Calculated properties

| Compound | Space group | Case | Theory | Mean distance from Mg to 3 C neighbours (for the defect's Mg, 96-site cell, one k-point) [Å] |
|---|---|---|---|---|
| 4H-SiC | P63mc | Mg on Si's site next to S on C's site, 4H polytype, charge +1, C3v symmetry | HSE06 at r²SCAN's lattice | 2.045 |